Computed values

hybrid DFT (HSE06) run on BaPtSnGe2 (space group I4mm, No. 107), silver-on-platinum substitution (Ag_Pt), 1 in 5 finished: substitution energy = 1.68 eV
PET-OMAD-S (machine-learned potential) run on AgCuAl2Te4 (space group I-4, No. 82), bismuth-on-tellurium substitution (Bi_Te), 1 in 16 finished: substitution energy = 1.46 eV
hybrid DFT (HSE06) run on tetragonal PbTiO3 (space group P4mm), Sn substituting for Pb, 1 in 8 (remark: doubtful: it includes the strain energy of another functional's geometry) finished: substitution energy = 0.16 eV
hybrid DFT (HSE06) run on SrHfPt (space group P4/nmm), Sc substituting for Hf, 1 in 8 finished: substitution energy = -0.25 eV